Computed values

[PET-OMAD-S (machine-learned potential)] BAl3PSb3 [R3m]: volume = 24.5 Å^3/atom